Simulation summary

Ca$_{4}$MgTe$_{4}$S in Immm; r2SCAN meta-GGA; hole mass (harmonic mean over directions): 0.624 m_e; highest zone-centre vibration of the computed cell: 268.3 cm⁻¹
CaZn$_{2}$SSe$_{2}$ in I$\bar{4}$m2; PBEsol+D3; hole mass (harmonic mean over directions): 0.944 m_e
CsBeBr3 in C2/m; optPBE-vdW (remark: doubtful); hole mass (harmonic mean over directions): 3.082 m_e
LuBiO2I2 in P4mm; rVV10; hole mass (harmonic mean over directions): 0.654 m_e; shear modulus (Hill average): 21.80 GPa; Young's modulus (Hill average): 54.95 GPa; elastic constant C11: 114.4 GPa; elastic constant C12: 36.92 GPa
Cu2PbGeCl6 in R-3; r2SCAN+rVV10; hole mass (harmonic mean over directions): 1.837 m_e
Ga2Al2As2PSb in P2; GGA-PBEsol; hole mass (harmonic mean over directions): 0.148 m_e; shear modulus (Hill average): 38.99 GPa; Young's modulus (Hill average): 98.24 GPa; highest zone-centre vibration of the computed cell: 388.7 cm⁻¹; energy of mixing from Ga2Al2As3Sb and Ga2Al2P3Sb in the Cmm2 structure: 2.662 meV/atom; Poisson's ratio (Hill average): 0.260
Ba$_{4}$SnGeSeS$_{7}$ in P1; r2SCAN meta-GGA (remark: doubtful); hole mass (harmonic mean over directions): 0.618 m_e
CdHg$_{2}$S$_{2}$Se in Cmc2$_{1}$; r2SCAN+D3(BJ) (remark: doubtful: the gap is so narrow that the bands may be inverted); hole mass (harmonic mean over directions): 0.126 m_e
FrCsAt$_{2}$ in P4/mmm; GGA-PBEsol (remark: doubtful); hole mass (harmonic mean over directions): 0.748 m_e
orthorhombic YCuSnS3 in Ama2; GGA-PBEsol; hole mass (harmonic mean over directions): 0.668 m_e
Rb$_{2}$SeBr$_{4}$I$_{2}$ in C2/m; GGA-PBEsol (remark: doubtful); hole mass (harmonic mean over directions): 1.016 m_e
K$_{6}$F$_{4}$BrCl in C2/m; r2SCAN+D3(BJ) (remark: doubtful); hole mass (harmonic mean over directions): 1.694 m_e
BaLaF$_{5}$ in C2/c; HSE06 hybrid DFT (remark: doubtful); hole mass (harmonic mean over directions): 2.352 m_e
Sr$_{3}$Ca$_{3}$SnS$_{8}$ in R$\bar{3}$m; OFR2; hole mass (harmonic mean over directions): 0.616 m_e
SrZnAsH in P3m1; r2SCAN meta-GGA; hole mass (harmonic mean over directions): 0.430 m_e
Cd$_{2}$GaPN$_{4}$ in Pmn2$_{1}$; GGA-PBEsol; hole mass (harmonic mean over directions): 1.177 m_e; shear modulus (Hill average): 72.23 GPa; Young's modulus (Hill average): 189.2 GPa; Poisson's ratio (Hill average): 0.310; longitudinal speed of sound in a polycrystal: 6.361 km/s
NbOCl$_{2}$Br in C2/m; rVV10 (remark: doubtful); hole mass (harmonic mean over directions): 3.722 m_e
CdZn3S2Te2 in Pm; r2SCAN meta-GGA; hole mass (harmonic mean over directions): 0.263 m_e
Cu$_{2}$MgSiS$_{4}$ in Pc; GGA-PBEsol (remark: doubtful); hole mass (harmonic mean over directions): 0.798 m_e
RbNaTeCl$_{6}$ in P312; GGA-PBEsol (remark: doubtful: two programs disagree under PBEsol); hole mass (harmonic mean over directions): 4.468 m_e
Na$_{2}$PdPtP$_{2}$S$_{8}$ in Fmmm; HSE12; hole mass (harmonic mean over directions): 1.456 m_e; energy of mixing from NaPdPS4 and NaPtPS4 in the I4/mcm structure: -0.178 meV/atom
Pb$_{2}$TeCl$_{2}$ in P$\bar{3}$m1; GLLB-SC; hole mass (harmonic mean over directions): 0.755 m_e
Hf$_{2}$TiS$_{3}$Se$_{3}$ in R3; GGA-PBEsol (remark: doubtful: the gap is so narrow that the bands may be inverted); hole mass (harmonic mean over directions): 0.225 m_e
Al$_{4}$AsSb$_{3}$ in Pmm2; optB88-vdW (remark: doubtful); hole mass (harmonic mean over directions): 0.177 m_e
Be$_{2}$Cd$_{3}$Te$_{5}$ in I$\bar{4}$m2; GGA-PBEsol; hole mass (harmonic mean over directions): 0.223 m_e; shear modulus (Hill average): 19.85 GPa; Young's modulus (Hill average): 52.31 GPa; elastic constant C11: 76.84 GPa; elastic constant C12: 24.33 GPa
Ag2Ga2SeTe3 in C2; r2SCAN meta-GGA; hole mass (harmonic mean over directions): 0.183 m_e; highest zone-centre vibration of the computed cell: 219.8 cm⁻¹
SnGe$_{2}$SiTe$_{8}$ in P$\bar{4}$; TASK; hole mass (harmonic mean over directions): 0.399 m_e
Sr2BaPbTe4 in P2/m; HLE16; hole mass (harmonic mean over directions): 0.980 m_e
Sc$_{4}$SiO$_{8}$ in C2/m; r2SCAN meta-GGA; hole mass (harmonic mean over directions): 1.958 m_e
PbTaNbO$_{6}$ in Cm; r2SCAN+rVV10 (remark: doubtful); hole mass (harmonic mean over directions): 0.725 m_e
CsLi$_{2}$TeBr in I4mm; r2SCAN-L (remark: doubtful); hole mass (harmonic mean over directions): 1.315 m_e
ZrRhBi in F-43m; GGA-PBEsol; hole mass (harmonic mean over directions): 0.371 m_e; shear modulus (Hill average): 56.87 GPa; Young's modulus (Hill average): 149.9 GPa; elastic constant C11: 215.5 GPa; elastic constant C12: 97.67 GPa